Calculated properties

PtFe₆Ni₇ (P4/mmm, no. 123); BEEF-vdW; spin polarization near E_F -51.01 %; largest atomic spin magnetic moment 2.705 μ_B
Cu₃AgAl₃ (R3, no. 146); r2SCAN; V/N 14 A^3/atom